When the reaction MoCp(CO)2(NO)* → MoCp(CO)2* + NO* on Mo(321) precovered with 10.8 NH per nm² (1.67 nm² cell) is calculated with harmonic transition-state theory on optB88-vdW//rev-vdW-DF2 (remark: the same calculation in rev-vdW-DF2 missed its lab check on clean surfaces' barriers; the barrier may be far too high, as the path may not begin at the reactant's lowest pose; only an estimate, as no saddle converged; may be too fast, as any rise to the separated fragments isn't counted), the log10 γ (reaction probability per gas-phase collision with the surface, no blocking by the layer, 300 °C) is -4.1.

When the reaction Ru(CH2CHCHCH2)(PhEt)* → Ru(CH2CHCHCH2)* + PhEt* on Ru(0001) precovered with 7.5 CO per nm² (1.59 nm² cell, PhEt: ethylbenzene) is calculated with harmonic transition-state theory on r2SCAN+rVV10//rev-vdW-DF2 (remark: the same calculation in rev-vdW-DF2 missed its lab check on clean surfaces' barriers; may be too fast, as any rise to the separated fragments isn't counted), the log10 γ (reaction probability per gas-phase collision with the surface, no blocking by the layer, 300 °C) is 0.0.